Calculated properties

## ordered Hf0.5Zr0.5O2 in Pc
PBEsol results
lattice constant a: 5.035 Å
lattice constant b: 5.239 Å
lattice constant c: 5.056 Å
density: 8.311 g/cm³
mean distance to the nearest neighbour: 2.064 Å
β of the conventional cell: 90.27 °

## In4Ga2Se5S in Cm, 2D sheet, thickness 1 layer
HSE06@PBE results
remark: doubtful
electron affinity: 4.00 eV